First-principles data

non-crystalline In₂O₃, O atom (bonded to 4 In; 3.32 Å from the defect) at interstitial H (charge +1; as a hydroxyl; nearest metals In at 2.6 Å, In at 2.6 Å, In at 2.6 Å, In at 2.7 Å and In at 2.8 Å) by DFT-r2SCAN (remark: such values missed their lab check; a learned potential made the glass) -> quadrupole coupling C_Q of ¹⁷O 1.90 MHz, field-gradient asymmetry η 0.62
bare anatase TiO2(101), C atom (bonded to O and 2 C, and to O of the surface) of intact adsorbed hexafluoroacetylacetone (enol), coverage 0.86 per nm² by PBEsol ΔSCF on r²SCAN+rVV10 geometries (remark: not checked against measurements; at best metastable, as a reacted form is lower) -> core-level C 1s binding-energy shift (relative to C bonded to O and 2 C in gaseous Hhfac, 1.31, 1.36 and 1.52 Å from its heavy neighbours) -0.39 eV
uncoated beta-Ga₂O₃(010), ordered monolayer of the amine C12H27N (R-NH2 → RNH2*, R = dodecyl), areal density 2.91 nm⁻², 2-molecule supercell by r²SCAN+rVV10 on rev-vdW-DF2 geometries (remark: this kind of calculation missed its lab check; such changes were mostly too negative; includes a rearrangement of the surface) -> change in work function on coating (the step in the vacuum level, with no band bending) -1.86 eV
O elimination from cyclo[C(CH₂CH₃)(O)CHCHCHCH]* to give (EtCp)* + O* on Ir(100) by rev-vdW-DF2 (remark: not checked against measurements) -> reaction energy (each species adsorbed separately) -0.70 eV
single In atom on suspended 1H-MoS₂ monolayer with a nearest opposite-face pair of S vacancies at 6% biaxial tension by HSE06+rVV10 on r²SCAN+rVV10 geometries (remark: the same calculation in r2SCAN+rVV10 missed its lab check; the saddle is unconfirmed) -> energy relative to the free atom (at the transition state for passing through) -3.95 eV, energy relative to an adatom on the pristine sheet (at the transition state for passing through) -1.37 eV
bare RuO₂(110) surface, ordered monolayer of the thiol C12H26S (R-SH → RS* + H*, R = dodecyl, H* on a surface anion), areal density 3.4 nm⁻², 2-molecule supercell by BEEF-vdW on rev-vdW-DF2 geometries (remark: not checked against measurements; r2SCAN+rVV10's magnetism here may be an artefact; without spin, though the layer may be magnetic) -> reaction energy per molecule (from the uncoated surface and the gas, negative if favourable) -2.34 eV
AlN(101̄0) with one NH₂ on each top Al and one H on each top N, after 4.3 NH₂ per nm² are replaced by Br, cell area 0.93 nm² by r²SCAN+rVV10 -> number of broken back bonds in the cell 0
Si–N bond cleavage by aqueous HF₂⁻ in the silicon nitride cluster model Si(OH)₃-NH₂, cluster-continuum, 1 added explicit waters, etchant at 1 M, addition–elimination via an adduct by LC-ωPBE-D3(BJ)/SMD//B3LYP-D4 (remark: this method missed its lab check; with so few waters the barrier may be far off; ωB97M-V's Si-N barriers are far below those from measured etch rates) -> Gibbs energy barrier at 25 °C (largest rise from the reactants or any minimum reached first) 56.6 kJ/mol, log10 of the Eyring rate per bond in s⁻¹ (25 °C, 1 mol/L of etchant) 2.9
initially bare α-quartz SiO2(0001), closed by siloxane bridges, after adsorbing 7.0 HBr per nm², reaction HBr(g) → HBr(surface, split or whole), 1.44 nm² cell by r²SCAN+rVV10 (remark: not checked against measurements; a rebuilt layer, which a real surface needn't reach) -> mean reaction energy (from zero up to this coverage) -0.58 eV, mean reaction energy (from 4.9 per nm² up to this coverage) -0.21 eV
reaction Al(N(CH3)2)2(acac)* → Al(N(CH3)2)2* + acac* on Al-terminated Ni2Al3(10-11), acac: acetylacetonate by rev-vdW-DF2 (remark: this method missed its lab check; the saddle has no imaginary mode on a rigid slab) -> activation barrier from the adsorbed reactant 0.94 eV, energy of the transition state relative to the gas-phase reactant -2.61 eV
amorphous Y2Si2O7, one H2O molecule by r²SCAN on r²SCAN+rVV10 geometries (remark: not checked against measurements; a learned potential made the glass; for the intact gas, which may also react with the glass) -> solution energy at the lowest site (from the free gas, negative if bound, median over 5 cells) -0.98 eV
alpha-aluminum(III) oxide, F-La pair (F_O–La_Al), charge 0, spin 1/2, about C1 symmetry, nucleus: La with 9 O at 2.15 to 3.05 Å and 1 F at 2.22 Å, part of the defect, 3.09 Å from the atom with the most spin by PBEsol on HSE06 geometries (remark: this charge is never the stable one; the isotropic part lacks core polarization) -> isotropic ¹³⁹La hyperfine coupling a 364 MHz, axial ¹³⁹La hyperfine coupling b (A∥ = a + 2b) 37.3 MHz